Calculated properties

F-covered Si(100)-p(2×1) with all dimers doubly occupied (one F per dimer Si), intact adsorbed AlEt3, adsorbed at an areal density of 0.85/nm² / r2SCAN on r2SCAN+rVV10 geometries (remark: at best metastable, as a reacted form is lower) / vacuum-level shift upon adsorption (vs. the adsorbate-free surface) -0.06 eV
clean α-Al₂O₃(0001), intact adsorbed COS, adsorbed at an areal density of 0.73/nm² / r2SCAN on r2SCAN+rVV10 geometries / vacuum-level shift upon adsorption (vs. the adsorbate-free surface) 0.23 eV